Computed values

We ran r²SCAN+rVV10 on the etch step *SnF2 + HCl(g) → *SnF2-Cl + H (on 1 O) (HCl splitting its H-Cl bond) on SnO2(110) (rutile) with a fluorinated surface of 4.7 terminal and 4.7 bridging F per square nanometre (initial-state d(Sn–O) = 2.02, 2.02, 2.03, 2.03 Å, d(Sn–F) = 2.08, 2.08 Å, 1.29 nm² surface cell) (remark: sensitive to the slab's thickness) and found that its transition-state ZPVE relative to that of the separated reactants is 0.02 eV and its change in zero-point energy from the separated reactants to the product is 0.13 eV. We ran r²SCAN+rVV10 on the reaction Ta-O + H2S → Ta-SH + H-O of one molecule with one Ta-O bond in Ta2O5 with an amorphous structure (for cleavage of one 1.84 Å bond selected for a low transition-state energy, where the attacked Ta has 6 O neighbors and the departing O has 2 Ta neighbors, with an Ta–O–Ta angle of 141°) (remark: a learned potential made the glass; other bonds change too; the attacked bond doesn't fully break; a higher saddle may lie on the way) and found that its ZPE of the transition state minus that of the free gas and the empty glass is 0.13 eV. When the reaction Hf-O + CH3OH → Hf-OCH3 + H-O of one molecule with one Hf-O bond in HfSiO4 with an amorphous structure (one bond selected for low E_product, r = 1.87 Å, θ(Hf–O–Hf) = 149°, nearest neighbors of attacked Hf: 6 O, of leaving O: 2 Hf) is calculated with r²SCAN+rVV10 (remark: a learned potential made the glass; other bonds change too; the attacked bond doesn't fully break), the ZPE of the transition state minus that of the free gas and the empty glass is 0.02 eV and the ZPVE contribution to the reaction energy ΔE_r (w.r.t. the gas-phase reactant and guest-free glass) is 0.10 eV. We ran r²SCAN+rVV10 on the reaction Si-C + H2S → Si-SH + H-C of one molecule with one Si-C bond in amorphous Si40C44H60 (SiC:H, [H] = 42 at.%) (one reaction site selected for a low transition state, bond length 1.9 Å, 4 C on the attacked Si, 4 Si on the leaving C, angles to that bond at C of 84°, 104° and 136°) (remark: the glass is a bond-switching model; rough, as the saddle's unstable mode wasn't resolved) and found that its ZPE of the transition state minus that of the free gas and the empty glass is 0.09 eV. We ran r²SCAN+rVV10 on the reaction Si-H* + Co(iPr-amd)2 → Si-Co(iPr-amd)* + HiPr-amd (ligand exchange on a hydrogen-ended surface; iPr-amd = N,N'-diisopropylacetamidinato) on silicon (100)-(2×1) surface, dimer dangling bonds each saturated by one H (surface supercell of 1.18 nm²) (remark: a structure isn't fully relaxed; crowded by its periodic images) and found that its change in the transition-state energy on including ZPE, versus separated reactants is -0.07 eV. We ran r²SCAN+rVV10 on the etch step (*N)(*O)2SiF + HCl(g) → (*N)(*O)SiClF + *OH (HCl breaking the Si-O back bond) on a-Si2N2O with coverages of 1.7 nm⁻² for NH2, 3.4 nm⁻² for OH and 3.4 nm⁻² for NH (Si site, starting neighbours F 1.59 Å, O 1.62 Å, O 1.62 Å, N 1.70 Å, the 1.62 Å bond breaks, 1.18 nm² surface cell) (remark: one patch of a glass that a learned potential made; one site of one small amorphous model; the surface is metastable, as it has a lower form) and found that its transition-state ZPVE relative to that of the separated reactants is 0.08 eV. When the reaction Si-O + H2S → Si-SH + H-O of one molecule with one Si-O bond in organosilicate glass (SiCOH) with CH2 as a quarter of its bridges (modelled as Si32C16O48H32) (at one 1.62 Å bond picked as typical, with the attacked Si bonded to 3 O and 1 C, and the leaving O to 2 Si at an angle of 133° to the bond) is calculated with r²SCAN+rVV10 (remark: the glass is a bond-switching model; the attacked bond doesn't fully break), the ZPE of the transition state minus that of the free gas and the empty glass is 0.12 eV and the ZPVE contribution to the reaction energy ΔE_r (w.r.t. the gas-phase reactant and guest-free glass) is 0.15 eV. When the reaction B-O + CH3OH → B-OCH3 + H-O of one molecule with one B-O bond in BPSG (Si28B6P4O75 model, Si:B:P = 14:3:2) (B–O scission at a site chosen as representative, 1.35 Å bond, target B bound to 3 O, leaving-group O shared by 1 B and 1 Si with a bridging angle of 149°) is calculated with r²SCAN+rVV10 (remark: the glass is a bond-switching model; the attacked bond doesn't fully break; the energy may include a settling of the glass), the ZPE of the transition state minus that of the free gas and the empty glass is 0.01 eV and the ZPVE contribution to the reaction energy ΔE_r (w.r.t. the gas-phase reactant and guest-free glass) is 0.08 eV.